Simulation summary

- Na2PtC6N6 (P-31m), (0001)-plane biaxial strain: +0.5%: PET-OMAD-S (machine-learned potential) atomic volume 17 Å³/atom
- TeSbCl (P3m1): PBEsol+D3 (remark: doubtful: it relaxed to a cell whose proportions differ from the given one's by over 8%) atomic volume 29 Å³/atom
- RuNi2Si4 (R-3m): r2SCAN atomic volume 13 Å³/atom
- Nb2ZrS4Te2 (P-3m1): rev-vdW-DF2 atomic volume 22 Å³/atom